elementary step Mo(C$_{6}$H$_{6}$)$_{2}$* → Mo(C$_{6}$H$_{6}$)* + C$_{6}$H$_{6}$* on Mo(321) at an H precoverage of 10.8 nm⁻², supercell area of 1.67 nm² by harmonic transition-state theory on RPBE//rev-vdW-DF2 (remark: no saddle, and the path may rise further; may be too fast, as any rise to the separated fragments isn't counted) → log10 of the reactive sticking coefficient at 300 °C, neglecting site blocking by the layer -5.9
reaction Ru(cymene)(tmm)* → Ru(cyclo[C(CH(CH3)2)CHCHC(CH2)CHCH])(tmm)* + H* on Ru(0001) precovered with 5.0 O per nm², 1.59 nm² cell, cymene: p-cymene, tmm: trimethylenemethane by harmonic transition-state theory on rev-vdW-DF2 (remark: this method missed its lab check on clean surfaces' barriers; any barrier to entering the layer is left out; may be too fast, as any rise to the separated fragments isn't counted) → log10 of the reactive sticking coefficient at 300 °C, neglecting site blocking by the layer 0.0
the reaction AlH3(N(CH3)3)* → AlH3* + N(CH3)3* on Rh(111) precovered with 1.3 hfac per nm², 1.57 nm² cell, hfac: hexafluoroacetylacetonate by harmonic transition-state theory on optB88-vdW//rev-vdW-DF2 (remark: the same calculation in rev-vdW-DF2 missed its lab check on clean surfaces' barriers; only an estimate, as no saddle converged; may be too fast, as any rise to the separated fragments isn't counted) → log10 of the reactive sticking coefficient at 300 °C, neglecting site blocking by the layer 0.0